orthorhombic C2 Nb1 V1 (Pmmm, no. 47), 3 + 3 superlattice by rMS-RPBEl => average volume per atom 10.2 Å^3/atom